First-principles data

Formula & Space group & Theory & Computed least direct gap [eV] & Density [g/cm³] & Energy above competing phases [meV/atom] \\
\hline
O₂PbPt & No. 74 & HSE06 & 1.05 & 11.72 & -33 \\
BrIZn & No. 33 & HSEsol & 4.12 & 4.40 & 11 \\